conversion of the ring species cyclo[CH(O)CHCHCHCH]* to cyclo[CCHCH(O)CHCH]* with release of H* onto Rh(100) by RPBE//rev-vdW-DF2 -> intrinsic activation energy of the surface step, from the adsorbed reactant 1.03 eV